Simulation summary

[DFT (r2SCAN)] Cu2O (Pn-3m), Mg on Cu's site next to Mg on Cu's site, charge +2: net Bader charge of one copper atom located 5.7 Å from the centre of the defect = 0.58 e
[r2SCAN on r2SCAN+rVV10 geometries] bare Cu(111) surface, surface Cu atom (bonded to H and 9 Cu; 0.1 Å above the adsorbate-free surface's top heavy atom; one of 3 alike) beside the adsorbed product of the step B2H6 → H* + B2H5* (B2H6 dissociates at its B-H bond), surface coverage 1.14 nm⁻² (remark: the product may have lower forms): Q_Bader of Cu (ground state) = 0.07 e, atoms-in-molecules (AIM) charge on Cu with the core vacancy present and its charge counted = 0.56 e
[DFT (r2SCAN)] monoclinic HfO2 (P21/c), Sc at the Hf position next to the Cu interstitial, charge -2, atom: Cu with 4 O at 1.94 to 2.43 Å, 1 Sc at 2.55 Å and 4 Hf at 2.55 to 2.84 Å, part of the defect: QTAIM atomic charge of Cu in the ground state = -0.02 e
[DFT (r2SCAN)] NiSi2 (Fm-3m), vacancy-mediated migration of Cu, replacing silicon, with a silicon-site vacancy as its partner: net atomic charge of Cu from Bader analysis, lowest-energy state = 0.08 e, Cu magnetic moment in the lowest-energy configuration = 0 μ_B, defect-induced volume change upon relaxation, lowest-energy state = -13.6 Å^3, shortest Cu-Ni distance in the lowest-energy state = 2.45 Å, shortest Cu-Si distance in the lowest-energy state = 2.59 Å